Calculated properties

At the LC-ωPBE-D3(BJ)/SMD//B3LYP-D4 with no outer waters level, the aqueous equilibrium [Fe(H2O)6]³⁺ + C4H2O4²⁻ ⇌ [Fe(C4H2O4)(H2O)4]⁺ + 2 H2O (ligand, in any protonation state: maleate) (remark: the same calculation in ωB97M-V/SMD missed its lab check; the method's mean absolute error on like measurements is 10.4 log units) shows a base-10 logarithm of the binding constant K at 25 °C of 25.1.

At the HSE06-D3(BJ) level, the band of the Si-N stretch of NH2 bonded to Si (3 modes per cell) on (10-10) surface of β-Si3N4 bearing 4.5 NH2 and 4.5 NH per square nanometer (supercell cross-section 1.3 nm²) (remark: such values missed their lab check in r2SCAN+rVV10) shows an intensity-weighted mean harmonic frequency of 875 cm^-1.

According to HSE06 on r2SCAN geometries, an O atom (bonded to 1 In, 1 Ga and 1 Zn; 3.64 Å from the defect) at an O vacancy (charge +2; the missing O was bonded to 2 In and 1 Ga; nearest metals In at 2.2 Å, Ga at 2.8 Å, In at 3.0 Å, Zn at 3.2 Å and Ga at 3.3 Å) in amorphous In-Ga-Zn oxide (In:Ga:Zn = 1:3:2) (remark: such values missed their lab check; a learned potential made the glass) has a NQCC C_Q for ¹⁷O of 4.62 MHz.

At the rev-vdW-DF2 level, a bilayer of ZrSSe (Se-Zr-S from the bottom) on ZrSSe (S-Zr-Se from the bottom) in AbC CaB stacking (sites lettered from the bottom, anions in capitals) (remark: not checked against measurements; sensitive to the choice of valence shells) shows a ΔE_stack vs. AbC AbC of 91.73 meV per unit cell and a van der Waals gap (distance between facing atomic planes) of 3.603 Å.

According to harmonic transition-state theory on rev-vdW-DF2, the surface reaction CNH2_ads → NH2_ads + C_ads over Pt(111) (remark: this method missed its lab check on barriers) has a log10 of the forward rate constant in s⁻¹ at 200 °C of -9.2, a log10 of the forward rate constant in s⁻¹ at 300 °C of -5.4, a log10 of the forward rate constant in s⁻¹ at 400 °C of -2.8 and a log10 of the reverse rate constant in s⁻¹ at 300 °C, per site at unit coverages of 2.7.

According to rev-vdW-DF2, an ordered monolayer of the amine C18H39N (R-NH2 → RNH2*, R = octadecyl) on bare tetragonal SrTiO3(001), TiO2-ended (4.95 molecules per nm², 3 per cell) has a total number of gauche linkages in the tails of 0 per cell, an average number of bonds formed with the substrate of 1 per molecule and an average adsorbate–substrate bond length d(N–Ti) of 2.30 Å.

At the RPBE//rev-vdW-DF2 level, the reaction SiH2I2* → SiH2I* + I* on Si-terminated Mo3Si(110) precovered with 8.9 Cl per nm² (1.35 nm² cell) (remark: the layer rearranges into a higher form than its reference, and a lower one may exist; it binds differently on the clean surface) shows a ΔEa,app (covered − clean), with gas-phase reference states of 5.29 eV.

At the DD-r2SCAN level, an O vacancy in wurtzite beryllia [P63mc] (total spin moment of 0 μB in the +2 charge state and 1 μB in the +1 charge state) (remark: such values missed their lab check) shows a vertical emission energy for radiative capture of an electron by the defect in charge state +2 of 4.43 eV, an E_opt (vertical), electron photoionization to the conduction band from charge +1 of 8.60 eV, a photon energy of vertical emission on hole capture at charge +1, if radiative of 3.11 eV and a Franck-Condon photoionization energy for hole release from charge +2 of 7.28 eV.

According to DD-PBE0 on HSE06 geometries, Hf incorporated on the La sublattice next to a La vacancy in hexagonal lanthanum(III) oxide (charge +1, spin 1/2, about C1 symmetry, nucleus: La with 7 O at 2.27 to 2.82 Å, 2.63 Å from the atom with the most spin) (remark: a lower, rearranged state exists) has a Voronoi spin population of the atom of -0.004 electrons.

At the HSE06//r2SCAN+rVV10 level, the removal of one surface atom as GaF3(g) on F-covered GaAs(110) at a coverage of 22.2 F atoms/nm², starting from the clean surface (1.35 nm^2 surface supercell) (remark: not checked against measurements; a rebuilt layer, which a real surface needn't reach; an upper bound; its electronic state is in doubt) shows a ΔE_removal at the most favorable site found, with any ligands drawn from the surface of 2.42 eV.

At the r2SCAN with a full core hole level, an O atom (neighbours Ga at 1.86 Å (which has 4 O), In at 2.10 Å (5 O), In at 2.13 Å (6 O)) in amorphous mixed oxide of indium, gallium and zinc in the atomic proportions 2:2:1 (defect-free, melt-quenched sample 5, broadened by 1 eV, energy scale aligned to the experimental peak of ZnO) (remark: not checked against measurements; a learned potential made the glass) shows a X-ray absorption cross-section σ at O K-edge peak 1 of 3 of 0.83 Mb, a maximum cross-section σ_max of O K-edge absorption peak 2 of 3 of 0.84 Mb and an absolute height of the 3rd of 3 oxygen K-edge absorption peaks of 0.49 Mb.

According to r2SCAN+rVV10, hydroxylated MgO(111), with 13.1 bridging OH per nm², after replacing 3.3 OH per nm² by F (0.92 nm² cell) has a surface-modification-induced change in vacuum level relative to the electrostatic potential at the slab center of 0.85 eV.

At the LAK on r2SCAN geometries level, a Ga atom (bonded to 4 O; 3.54 Å from the defect) at an O vacancy holding two H (charge 0; as two H on metals; the missing O was bonded to 2 In and 1 Ga; nearest metals Ga at 1.9 Å, In at 2.0 Å, In at 2.1 Å, In at 3.4 Å and In at 3.8 Å) in amorphous ternary oxide containing indium and gallium in a mole ratio of 2 to 1 (remark: such values missed their lab check; a learned potential made the glass; the structure isn't a minimum in HSE06; includes a lasting rearrangement of the glass; the sign means little, as η is near 1) shows a gallium-71 quadrupolar coupling C_Q of -18.5 MHz.

According to HSE, Ir incorporated on the Ge sublattice in rutile germanium oxide [P42/mnm] (charge +1, spin 1, about D2h symmetry, nucleus: O with 2 Ge at 1.89 to 1.95 Å and 1 Ir at 1.93 Å, 1.93 Å from the atom with the most spin, mean of 4 alike) has a ¹⁷O principal hyperfine coupling constant (smallest in magnitude) of 4.39 MHz, an oxygen-17 hyperfine interaction tensor eigenvalue with the middle absolute value of 5.12 MHz, an oxygen-17 hyperfine interaction tensor eigenvalue farthest from zero of -30.2 MHz and a core-polarisation term of the isotropic ¹⁷O HFCC of 9.21 MHz.

According to binary-encounter-Bethe (BEB) theory on Hartree-Fock orbitals with an ωB97M-V threshold, gaseous AlCl2(NSi2H6) (name: dichloro(disilylamido)aluminium) (remark: this method missed its lab check) has a total electron ionization (EI) cross-section maximum of 17.9 Å².

At the r2SCAN+rVV10 level, a 6-atom Al cluster on bare rutile TiO2(110) (lowest form found, unreacted with the surface) (remark: this method missed its lab check; a much lower form counts as reacted only by a slightly stretched bond; rests on an intact structure that is metastable against reacting with the surface; depends on the slab's thickness) shows an energy per metal atom referenced to the bulk phase of the metal of -0.14 eV and an Eb/n relative to isolated gas-phase atoms (positive = bound) of 3.87 eV.

According to ωB97X-D3(BJ), an intermediate of the gas-phase ligand exchange Hf(N(CH3)2)3Cp + AlCl3 → Hf(N(CH3)2)2CpCl + Al(N(CH3)2)Cl2 (singlet, with both the old and the new bonds, off the path) has a r(Hf–N) of the scissile bond of 2.30 Å, a Mayer bond order of the Hf–N bond broken in the reaction of 0.48, a r(Al–Cl) of the scissile bond of 2.18 Å, a Mayer bond order of the Al–Cl bond broken in the reaction of 0.86, a hafnium–chlorine distance for the bond that the reaction forms of 2.83 Å and a bond order (Mayer) of the Hf–Cl bond formed on going from reactants to products of 0.37.

At the r²SCAN level, the 13 O atoms (those within 4 Å of the defect) at an O vacancy (charge +2; the missing O was bonded to 3 Ga; nearest metals Ga at 1.9 Å, Ga at 2.6 Å, Ga at 2.8 Å, Ga at 3.0 Å and Ga at 3.0 Å) in amorphous Ga-Zn oxide (Ga:Zn = 5:1) (remark: not checked against measurements; a learned potential made the glass; includes a lasting rearrangement of the glass; without the cell's charged background, about 0.2 eV higher per unit of positive charge) shows a mean initial-state ΔEB(O 1s) relative to the same atoms with no defect of 0.22 eV.

According to r2SCAN+rVV10, the reaction Y-O-H* + GaMe3 → Y-O-GaMe2* + CH4 (next cycle's ligand exchange; following O-H* + YCp3 → O-Y(C5H5)2* + CpH and then O-Y(C5H5)2* + H2O → O-Y(C5H5)(OH)* + CpH and then O-Y(C5H5)(OH)* + H2O → O-Y(OH)2* + CpH; the grafted Y is bonded to three O and one OH of the surface) on hydroxylated α-cristobalite SiO2(101) (single silanols, 4.9 OH/nm²) (slab area 1.63 nm² per cell) (remark: a surface group had already gained or lost an atom, unlike in the equation; the starting fragment isn't quite the equation's) has a slab HOMO energy vs. vacuum before reaction of -6.86 eV, a position of the initial slab's lowest empty electronic state relative to E_vac of -1.23 eV and a Δμz per cell at the TS relative to the surface before reaction (z along the outward normal) of -0.27 e Å.

According to rev-vdW-DF2, the reaction Ni(CO)* → Ni* + CO* on Si-terminated NiSi2(111) precovered with 15.6 Ni per nm² (cell cross-section 1.15 nm^2) has a r(Ni···C) of the scissile bond in the transition structure of 2.49 Å, a transition-state imaginary-mode wavenumber with immobile slab atoms, sign dropped of 56 cm^-1, a net QTAIM charge on the adsorbate in the transition state of -0.22 e and a zero-point energy correction to the forward activation energy of -0.02 eV.

According to HSE06 on r2SCAN geometries, an H atom (neighbours Ga at 1.66 Å (which has 5 O), Zn at 1.84 Å (4 O); nearest O at 2.49 and 2.52 Å) at interstitial H (charge -1; as H on metal; nearest metals Ga at 1.7 Å, Zn at 1.8 Å, Ga at 2.8 Å, Ga at 3.0 Å and Ga at 3.1 Å) in amorphous mixed oxide of indium, gallium and zinc in the atomic proportions 1:4:1 (remark: such values missed their lab check, which had only other elements; a learned potential made the glass; usually not the lowest form at this charge) has a quadrupolar coupling C_Q(²H) of 0.048 MHz and an electric field gradient asymmetry parameter of 0.70.

According to DD-PBE0 on HSE06 geometries, Sr incorporated on the Hf sublattice next to W incorporated on the Hf sublattice in monoclinic hafnium dioxide [P21/c] (charge -1, spin 1/2, about C1 symmetry, nucleus: Hf with 7 O at 2.03 to 2.24 Å, 3.55 Å from the atom with the most spin) (remark: hardly checked against measurements for such a metal; the isotropic part lacks core polarization) has an isotropic component of the ¹⁷⁷Hf hyperfine tensor of 6.14 MHz and a ¹⁷⁷Hf dipolar HFC A_dip (A∥ = A_iso + 2A_dip) of 0.40 MHz.

At the PBEsol on HSE06 geometries level, S incorporated on the O sublattice next to a Ga vacancy in monoclinic gallia (charge 0, spin 1/2, on the Ga site with 4 O at a mean 1.84 Å and the O site with 3 Ga at a mean 1.87 Å, about C1 symmetry, nucleus: Ga with 6 O at 1.95 to 2.13 Å, 3.43 Å from the atom with the most spin) (remark: a lower, rearranged state exists; the isotropic part lacks core polarization) shows an isotropic hf interaction constant a of ⁶⁹Ga of -25.0 MHz and a ⁶⁹Ga anisotropic hyperfine parameter b (A∥ = a + 2b) of 0.31 MHz.

At the RPBE ΔSCF on r2SCAN+rVV10 geometries level, a C atom (bonded to 2 H, N and C; one of 2 alike) of intact adsorbed SiH3(NEt2) on bare Cu(111) (coverage 1.14 per nm²) (remark: its lab check passed, but had no case like this) shows a C 1s core-level binding energy relative to EF (calibrated against one experimental peak) of 285.68 eV.